DFT results

Calculations on the (100) tetragonal SnPtRhSc surface (I-4m2) (thickness t = 8.4 Å) with r2SCAN yield a density of states N(E) averaged over approximately E_F ± 0.2 eV of 0.611 states/eV per atom.

With mBEEF, we obtain for a neutral N vacancy (site 2 of 2) in Hf8C3N3S2 (P-3m1) (48-atom cell) a density of states N(E) averaged over approximately E_F ± 0.4 eV of 0.305 states/eV per atom.

With PBEsol, we obtain for cubic Cr4CuZnSe8 (F-43m) a density of 5.854 g/cm3, a nearest-neighbor distance averaged over all atoms of 2.417 angstrom, a cell parameter a of 10.32 angstrom, an average distance between Cu and its 4 nearest neighbours of 2.368 angstrom and an average distance between Zn and its 4 nearest neighbours of 2.415 angstrom.

With r2SCAN, we obtain for a Ga atom occupying a Se lattice site (Ga_Se) in orthorhombic EuSeO3Cl (Pnma) (sublattice concentration 1/4) (remark: doubtful: the run may have ended in a false, metastable or unconverged electronic or spin state) a density of states N(E) averaged over approximately E_F ± 0.4 eV of 0.565 states/eV per atom, a spin polarization around the Fermi energy of 91.97 % and a largest single-site spin moment (m_max) of 6.065 μ_B.

With r2SCAN, we obtain for SrCa5HfO8 (Immm) a v_t (polycrystal) of 4.021 km s⁻¹ and a Debye temperature (elastic) of 537.5 K.

With SevenNet-l3i5 (machine-learned potential), we obtain for La2Sc4As2S (Cm) a ΔE_f of -1.03 eV atom⁻¹.

With r2SCAN+rVV10, we obtain for the (10-10) hexagonal Ni3Ti7 surface (P63mc) (thickness t = 13.5 Å) a workfunction of 3.43 eV.

Calculations on a Pd atom occupying an Ag lattice site (Pd_Ag) (next to 5 Ag, 4 Au and 3 In) in monoclinic In2Ag3Au2 (C2/m) (sublattice concentration 1/12) with LDA (remark: doubtful: it includes the strain energy of another functional's geometry) yield a substitution energy of -0.53 eV.

With PBEsol, we obtain for Si substituting for Cr in TiCr2 (Fd-3m) (1 in 16) a density of states N(E) averaged over approximately E_F ± 0.4 eV of 0.822 states/eV per atom.

Calculations on a (010) film of RhCu5 (about 7 Å thick) with vdW-DF3-opt1 yield a workfunction of 5.02 eV.

With r2SCAN, we obtain for the (010) orthorhombic Mo2BaF8 surface (Immm) (thickness t = 4.2 Å) (remark: not the ground state) a largest single-site spin moment (m_max) of 1.949 μ_B.

Calculations on a Ti atom occupying a Hf lattice site (Ti_Hf) (site 1 of 2) in hexagonal Hf4C2SbAs (P-6m2) (sublattice concentration 1/16) with r2SCAN yield a cell parameter a of 3.404 angstrom, a c-axis lattice parameter of 13.09 angstrom, an average nearest-neighbor distance at the 3-coordinate dopant site of 2.265 angstrom and an atomic volume change ΔΩ/Ω_0 of -0.873 %.